* Ni8SiGe7 (space group No. 6): DFT (PBE) theoretical band gap 0.00 eV